First-principles data

| Formula | Space group | System | Functional | Electronic density of states near the Fermi level (within about 0.4 eV) [states/eV per atom] |
|---|---|---|---|---|
| Y2Ge3 | C2/m | - | DFT (PBEsol) | 0.363 |
| Ge3Si2C | P3m1 | - | HSE06 hybrid DFT | 0.057 |
| Y₅Ge₃ | P6₃/mcm | Li_Ge center, 8.33% Li-doped | SCAN | 0.655 |
| Nb5Si3 | Fmmm | Bi substituting for Si (site 3 of 3), 1 in 12 | DFT (PBEsol) | 0.475 |